Calculated properties

monoclinic Sr₂NiV₁₁O₂₂ (Pm, no. 6)
functional: r2SCAN+U
N_v at room temperature: 3.7e+20 cm⁻³
valence-band separation E_v1 − E_v2 within the VBM spin channel: 0.00 eV
depth of the opposite-spin valence-band top below the VBM: 0.06 eV

orthorhombic KCr(PO₄)F (Pna2₁, no. 33)
functional: r2SCAN+U
N_v at room temperature: 6e+20 cm⁻³
valence-band separation E_v1 − E_v2 within the VBM spin channel: 0.00 eV
depth of the opposite-spin valence-band top below the VBM: 0.93 eV

triclinic KCrSn₂Cl₈ (P1̄, no. 2)
functional: r2SCAN+U+rVV10
N_v at room temperature: 2.8e+20 cm⁻³
valence-band separation E_v1 − E_v2 within the VBM spin channel: 0.18 eV
depth of the opposite-spin valence-band top below the VBM: 0.00 eV

C13H20Br2N4Ni (P-1)
functional: r2SCAN+rVV10
N_v at room temperature: 3e+20 cm⁻³
valence-band separation E_v1 − E_v2 within the VBM spin channel: 0.01 eV
depth of the opposite-spin valence-band top below the VBM: 0.34 eV

La2CoCrO6 (P21/c)
functional: r2SCAN+U
N_v at room temperature: 1.2e+20 cm⁻³
valence-band separation E_v1 − E_v2 within the VBM spin channel: 0.00 eV
depth of the opposite-spin valence-band top below the VBM: 0.95 eV

rhombohedral NiMn₃Cr₈S₁₆ (R3m, no. 160)
functional: r2SCAN
N_v at room temperature: 1.9e+20 cm⁻³
valence-band separation E_v1 − E_v2 within the VBM spin channel: 0.21 eV
depth of the opposite-spin valence-band top below the VBM: 0.43 eV

CuCoBr4 (I-4)
functional: r2SCAN+U+rVV10
N_v at room temperature: 1.7e+20 cm⁻³
valence-band separation E_v1 − E_v2 within the VBM spin channel: 0.00 eV
depth of the opposite-spin valence-band top below the VBM: 0.14 eV

cubic Cs₂KRuF₆ (Fm3̄m, no. 225)
functional: r2SCAN
N_v at room temperature: 2.6e+21 cm⁻³
valence-band separation E_v1 − E_v2 within the VBM spin channel: 0.00 eV
depth of the opposite-spin valence-band top below the VBM: 0.37 eV

hexagonal Ba₃Fe₂RhO₉ (P6₃mc, no. 186)
functional: r2SCAN+U
N_v at room temperature: 2.9e+20 cm⁻³
valence-band separation E_v1 − E_v2 within the VBM spin channel: 0.00 eV
depth of the opposite-spin valence-band top below the VBM: 0.37 eV

NiFe2O4 (P4122)
functional: r2SCAN+U
N_v at room temperature: 3.4e+19 cm⁻³
valence-band separation E_v1 − E_v2 within the VBM spin channel: 0.00 eV
depth of the opposite-spin valence-band top below the VBM: 0.62 eV

CoFeAlO4 (P41)
functional: r2SCAN+U
N_v at room temperature: 3.8e+20 cm⁻³
valence-band separation E_v1 − E_v2 within the VBM spin channel: 0.00 eV
depth of the opposite-spin valence-band top below the VBM: 0.02 eV

La3CrSe6 (Pnnm)
functional: r2SCAN+rVV10
N_v at room temperature: 5e+18 cm⁻³
valence-band separation E_v1 − E_v2 within the VBM spin channel: 0.10 eV
depth of the opposite-spin valence-band top below the VBM: 0.07 eV

trigonal HgMnTeO₆ (P312, no. 149)
functional: r2SCAN+U
N_v at room temperature: 1e+20 cm⁻³
valence-band separation E_v1 − E_v2 within the VBM spin channel: 0.17 eV
depth of the opposite-spin valence-band top below the VBM: 0.05 eV

monoclinic Cs₂CeAs₂O₆ (C2/m, no. 12)
functional: r2SCAN+rVV10
N_v at room temperature: 1.5e+20 cm⁻³
energy spacing of the two uppermost valence bands: 0.45 eV

Fr2RbEuCl6 (R-3m)
functional: r2SCAN+rVV10
N_v at room temperature: 2.5e+20 cm⁻³
valence-band separation E_v1 − E_v2 within the VBM spin channel: 0.00 eV
depth of the opposite-spin valence-band top below the VBM: 0.35 eV

trigonal KRuIO₆ (P312, no. 149)
functional: r2SCAN
N_v at room temperature: 8.7e+19 cm⁻³
valence-band separation E_v1 − E_v2 within the VBM spin channel: 2.30 eV
depth of the opposite-spin valence-band top below the VBM: 0.75 eV